[r²SCAN+rVV10] M-phase (P21/c) HfO2 (001) film with 6 layers of metal ions and vacuum on both sides, 2×1 cell, bare, doped with 1 Si for Hf per 53 Å² cell, dopants in the second cation layer (remark: this method missed its lab check): segregation energy from the film's middle (negative if favorable) = -0.422 eV per Si
[one-shot HSE06 on r²SCAN+rVV10 orbitals and geometries] substrate-free Hf0.5Zr0.5O2 film with a thickness of 6 cation layers, cut parallel to the (001) plane of the polar Pca21 crystal, polar axis c, Hf and Zr in alternate planes, 1×2 cell, with 2 × (OH⁻ added on the positive face and H⁺ added on the negative face), doped with 1 Si for Hf per 53 Å² cell, dopants in the outermost cation layer at the polarization's negative face (remark: the same calculation in r2SCAN+rVV10 missed its lab check; includes a lasting rearrangement of the host; the doped film is only metastable with the dopants in the middle): segregation energy from the film's middle (negative if favorable) = -2.224 eV per Si
[one-shot HSE06 on r²SCAN+rVV10 orbitals and geometries] substrate-free ZrO2 film with a thickness of 6 cation layers, cut parallel to the (001) plane of the polar Pca21 crystal, c as the polar axis, 1×2 supercell of area 53 Å², positive and negative faces capped with 2 OH⁻ and 2 H⁺ respectively, 1 Zr replaced by Si in the cation layer nearest the positive face (remark: the same calculation in r2SCAN+rVV10 missed its lab check): segregation energy from the film's middle (negative if favorable) = -1.051 eV per Si